DFT results

AlGa2AsTe3 in Cm, #8 | HSE06 | theoretical direct band gap: 0.75 eV
Cu2Nd4O7 in C2/m, #12 | HSE06 (remark: 4f levels left out) | theoretical direct band gap: 3.54 eV
Ag2SrSe2 in P-3m1, #164 | HSE06 | theoretical direct band gap: 1.50 eV | theoretical Eg^SOC: 1.38 eV
RaSm2Mo4O16 in C2/c | HSE06 (remark: 4f levels left out) | theoretical direct band gap: 5.05 eV | theoretical Eg^SOC: 5.04 eV
NdCsS2 in R-3m, #166 | HSE06 (remark: 4f levels left out) | theoretical direct band gap: 3.42 eV
BaAs2O6 in C2/c, #15 | HSE06 | theoretical direct band gap: 5.13 eV | theoretical Eg^SOC: 5.14 eV | calculated density: 4.94 g cm⁻³ | energy above the convex hull of competing phases: 12 meV/atom
VK3Se4 in I-42m, #121 | r2SCAN | theoretical direct band gap: 1.67 eV
InAsS3 in Cmc21 | HSE06+D3 | theoretical direct band gap: 2.00 eV | theoretical Eg^SOC: 1.38 eV | calculated density: 4.58 g cm⁻³ | energy above the convex hull of competing phases: 31 meV/atom